First-principles data

crystal, system, method, net magnetic moment [μB per atom]
γ-Ni₂SiO₄, -1% uniaxial strain parallel to [111], mBJ, 0.57